Calculated properties

optB88-vdW run on La2Ru6Si3Ge (space group P-6m2) (remark: doubtful: it includes the strain energy of another functional's geometry) finished: mixing enthalpy with respect to P6/mmm LaRu₃Ge₂ and P6/mmm LaRu₃Si₂ = 1.237 meV/atom
optB88-vdW run on La2Ru6SiGe3 (space group P-6m2) (remark: doubtful: it includes the strain energy of another functional's geometry) finished: mixing enthalpy with respect to P6/mmm LaRu₃Ge₂ and P6/mmm LaRu₃Si₂ = 1.509 meV/atom